Computed values

aluminium oxychloride (Pmmn), N_O center, 1 in every 8 substituted | SevenNet-l3i5+D3(BJ) (machine-learned potential) | substitution energy: 4.6 eV
MoTiZrSi6 (P2), Y_Zr center, 1 in every 4 substituted | MACE-MPA-0 (machine-learned potential) | substitution energy: 1.4 eV
nevskite (bismuth monoselenide) (P-3m1), Pb_Bi center (site 2 of 3), 1 in every 18 substituted | DFT-LDA (remark: doubtful: it includes the strain energy of another functional's geometry) | substitution energy: -0.2 eV
TaMoS3Se (P3m1), I substituting for S (site 1 of 3), 1 in 12 | PBE+D3(BJ) | substitution energy: 0.5 eV
SnSi5C6 (R3), Ga_Sn center, 1 in every 4 substituted | DFT (PBEsol) (remark: doubtful) | substitution energy: -0.1 eV
MoReO6 (P4/nmm), Ta_Re center, 1 in every 4 substituted | r2SCAN+SOC (remark: doubtful: it includes the strain energy of another functional's geometry) | substitution energy: -3.9 eV
TaNbP2 (Imm2), Si substituting for P (next to 4 Nb and 2 Ta), 1 in 18 | DFT (PBEsol) | substitution energy: 1.5 eV
ordered Ge0.25Si0.75 (R-3m), N_Ge center, 1 in every 8 substituted | DFT-LDA (remark: doubtful: it includes the strain energy of another functional's geometry) | substitution energy: 0.9 eV
MoWS4 (P-6m2), V substituting for Mo, 1 in 4 | DFT (PBE) (remark: doubtful: it includes the strain energy of another functional's geometry) | substitution energy: 0.0 eV
AlGaO3 (R-3), Pb_Ga center, 1 in every 8 substituted | DFT (PBEsol) | substitution energy: 4.6 eV
GaZnPS (R3m), As_S center, 1 in every 7 substituted | PET-OMat-S (machine-learned potential) | substitution energy: 1.7 eV
Hg3Al2S6 (R3), Mg substituting for Al (site 1 of 2), 1 in 6 | DFT (PBEsol) | substitution energy: 0.6 eV
Ti2CSn MAX phase (P63/mmc), Nb substituting for Ti, under +1.6% of biaxial strain in the (0001) plane (on the ordered crystal's own axes), 1 in 16 | optB88-vdW (remark: doubtful: it includes the strain energy of another functional's geometry) | substitution energy: 0.6 eV
Al6Ag3Co (P3m1), Pb_Al center (next to 1 Co), 1 in every 18 substituted | LAK (remark: doubtful: it includes the strain energy of another functional's geometry) | substitution energy: 1.6 eV
GaMg14Ba (Amm2), Li_Mg center (site 1 of 7), 1 in every 28 substituted | SevenNet-l3i5 (machine-learned potential) | substitution energy: -0.1 eV
CoZnO2 (R-3m), Cr substituting for Co, 1 in 7 | DFT (PBEsol) (remark: not the ground state) | substitution energy: -2.1 eV
A15 IrNb3, Zr_Nb center, 1 in every 24 substituted | PET-OMat-S (machine-learned potential) | substitution energy: 0.0 eV
GaAlP2 (P-4m2), Si substituting for Ga, 1 in 8 | PET-OMAD-S (machine-learned potential) | substitution energy: 0.4 eV
Hg2CdS3 (P3m1), Li_Cd center, 1 in every 4 substituted | SevenNet-l3i5 (machine-learned potential) | substitution energy: -0.6 eV
ZnMnS2 (P4/mmm), Cu_Mn center, 1 in every 8 substituted | SevenNet-l3i5 (machine-learned potential) | substitution energy: 0.9 eV
Ge4Si (C2/m), Ga substituting for Ge (site 4 of 4), 1 in 24 | PET-OMat-S (machine-learned potential) | substitution energy: 0.2 eV
MgZnSiO4 (I212121), Al substituting for Zn, 1 in 4 | DFT (PBEsol) | substitution energy: -1.1 eV
ordered Mg0.2Hg0.8Te (F222), Al_Hg center (site 1 of 2), 1 in every 12 substituted | PET-OMAD-S (machine-learned potential) | substitution energy: -0.5 eV
In2NP (R3m), S substituting for N, 1 in 7 | r2SCAN meta-GGA (remark: doubtful) | substitution energy: -2.2 eV